Calculated properties

C2CaMnO6 (P-3) / r2SCAN+U / largest atom-resolved magnetic moment: 4.29 μ_B / magnetisation μ0M: 0.00 T / energy by which FM order is favored over the best competing order: -6 meV per magnetic atom
MnTe5 (Cmmm) / r2SCAN+rVV10 / largest atom-resolved magnetic moment: 4.21 μ_B / magnetisation μ0M: 0.00 T / absolute DOS spin polarization at EF: 0.00 % / energy by which FM order is favored over the best competing order: -22 meV per magnetic atom
Ag2MnO3 (P41212) / r2SCAN+U / largest atom-resolved magnetic moment: 2.84 μ_B / magnetisation μ0M: 0.45 T / energy by which FM order is favored over the best competing order: 5 meV per magnetic atom
O2TeTi2 (I4/mmm) / r2SCAN+U / largest atom-resolved magnetic moment: 0.72 μ_B / magnetisation μ0M: 0.00 T / energy by which FM order is favored over the best competing order: -25 meV per magnetic atom